First-principles data

r2SCAN run on Ca₂Mg₄Zn, (0001) slab, thickness ≈ 15 Å, indices referred to the ordered cell, Li substituted for the outermost Mg finished: WF = 3.3 eV
LDA run on tetragonal CoGa₅ (I4/mcm, #140), V_{Ga}⁰ defect (9-fold site), 24 atoms per supercell finished: density of states within about 0.4 eV of the Fermi energy = 0.398 states/eV per atom